{"compound": "HgZn5S3Se3", "space_group": "P3m1", "method": "PBEsol", "θ_D from the mean sound velocity [K]": 267.0}
{"compound": "LiHfIrSn", "space_group": "F-43m", "method": "RPA@r2SCAN", "ΔH_f [eV atom⁻¹]": -0.81}
{"compound": "B4 magnesium selenide", "method": "RS-DDH", "calculated energy gap [eV]": 4.10, "observed": "MgSe (zinc blende, F-43m): band gap 4.05 eV (300 K)"}
{"compound": "Zr3Ti3SiAs2", "space_group": "P-62m", "method": "rSCAN", "density of states within about 0.2 eV of the Fermi energy [states/eV per atom]": 0.376}